Calculated properties

DFT (r2SCAN) gives a N<sub>Ge</sub> center in diamond-cubic germanium (Fd-3m, #227) (remark: this charge state isn't settled) a nitrogen Bader net charge at a total defect charge of -1 of -1.27 e.

DFT (r2SCAN) gives a N<sub>i</sub> center in rutile titania a nitrogen Bader net charge at a total defect charge of +3 of 0.53 e, a nitrogen Bader net charge at a total defect charge of -1 of -0.67 e and a nitrogen Bader net charge at a total defect charge of -3 of -1.27 e.

r2SCAN+rVV10 predicts that a N<sub>i</sub> center in tellurantimony (antimony(III) telluride) has a nitrogen Bader net charge at a total defect charge of -1 of -1.46 e and a nitrogen Bader net charge at a total defect charge of -3 of -1.49 e.

DFT (r2SCAN) predicts that a N<sub>O</sub> center in HfZrO<sub>4</sub> (HZO) (P-1, #2) (ordered alloy, Wyckoff 2i, site environment 1 Hf + 2 Zr + 1 O, d<sub>avg</sub> = 2.20 Å) has a nitrogen Bader net charge at a total defect charge of +5 of 0.48 e, a nitrogen Bader net charge at a total defect charge of +4 of 0.16 e, a nitrogen Bader net charge at a total defect charge of +2 of -0.52 e, a nitrogen Bader net charge at a total defect charge of 0 of -1.24 e and a nitrogen Bader net charge at a total defect charge of -1 of -1.63 e.

DFT (r2SCAN) gives a N<sub>i</sub> center in α-calcium fluoride a nitrogen Bader net charge at a total defect charge of +2 of 0.58 e, a nitrogen Bader net charge at a total defect charge of +1 of 0.25 e, a nitrogen Bader net charge at a total defect charge of 0 of -0.39 e, a nitrogen Bader net charge at a total defect charge of -1 of -0.77 e and a nitrogen Bader net charge at a total defect charge of -2 of -1.40 e.

DFT (r2SCAN) gives interstitial N in cubic Y2O3 (Ia-3) a nitrogen Bader net charge at a total defect charge of +3 of 0.41 e, a nitrogen Bader net charge at a total defect charge of +2 of 0.08 e, a nitrogen Bader net charge at a total defect charge of 0 of -0.73 e and a nitrogen Bader net charge at a total defect charge of -1 of -1.14 e.

DFT (r2SCAN) gives a N<sub>O</sub> center in ZnInGaO<sub>4</sub> (indium gallium zinc oxide) (R3m, #160) (substitutional site 3a, coordination number 3 with Ga ligands, mean bond length at the site 1.91 Å) a nitrogen Bader net charge at a total defect charge of +1 of -1.24 e, a nitrogen Bader net charge at a total defect charge of 0 of -1.26 e and a nitrogen Bader net charge at a total defect charge of -1 of -1.68 e.

DFT (r2SCAN) gives a N<sub>i</sub> center in β-molybdenum disilicide (P6<sub>2</sub>22, #180) (remark: this charge state isn't settled; may be far off, from a poor partition) a nitrogen Bader net charge at a total defect charge of -3 of -2.39 e.

r2SCAN+rVV10 predicts that N on Sb's site in AlSb (F-43m) has a nitrogen Bader net charge at a total defect charge of 0 of -2.44 e, a nitrogen Bader net charge at a total defect charge of -1 of -2.52 e and a nitrogen Bader net charge at a total defect charge of -2 of -2.59 e.

r2SCAN+rVV10 predicts that a N<sub>Se</sub> center in 2H-tungsten diselenide has a nitrogen Bader net charge at a total defect charge of 0 of -1.28 e and a nitrogen Bader net charge at a total defect charge of -1 of -1.32 e.

r2SCAN+rVV10 gives interstitial N in alpha-GeTe (R3m) a nitrogen Bader net charge at a total defect charge of -1 of -1.49 e and a nitrogen Bader net charge at a total defect charge of -3 of -1.61 e.

DFT (r2SCAN) predicts that a N<sub>S</sub> center in zinc-blende cadmium sulphide (F-43m, #216) (remark: this charge state isn't settled) has a nitrogen Bader net charge at a total defect charge of +3 of -1.19 e, a nitrogen Bader net charge at a total defect charge of +2 of -1.10 e, a nitrogen Bader net charge at a total defect charge of 0 of -1.14 e and a nitrogen Bader net charge at a total defect charge of -1 of -1.36 e.

DFT (r2SCAN) gives a N<sub>i</sub> center in c-boron arsenide a nitrogen Bader net charge at a total defect charge of +1 of -1.90 e, a nitrogen Bader net charge at a total defect charge of 0 of -2.08 e and a nitrogen Bader net charge at a total defect charge of -1 of -1.80 e.

DFT (PBEsol) predicts that interstitial N in a stack of orthorhombic Hf0.5Zr0.5O2 between W(001) electrodes with 6.0 more O per nm² (outer atomic plane of the electrode at interface 1, 7.5·10¹³ per square centimeter) (remark: one site in one model) has a Bader partial charge of N of -1.42 e.

DFT (r2SCAN) predicts that a N<sub>i</sub> center in rutile germania has a nitrogen Bader net charge at a total defect charge of +1 of -0.15 e, a nitrogen Bader net charge at a total defect charge of 0 of -0.50 e and a nitrogen Bader net charge at a total defect charge of -1 of -0.85 e.

hybrid DFT (HSE06) gives free-standing 2H-MoSe<sub>2</sub> monolayer with an adsorbed N atom (remark: the same atoms are lower as another defect; such sites, shapes and spins missed their lab check) a Q<sub>B</sub>(N) at q = 0 of -0.98 e, a total magnetic moment (spin only) in charge state -1 of 0.0 μ_B, a nearest-neighbour N–Se distance in charge state -1 of 1.64 Å, a perpendicular height of the N atom above the sheet's outermost atomic plane for q = -1 of 1.64 Å and a Q<sub>B</sub>(N) at q = -1 of -0.98 e.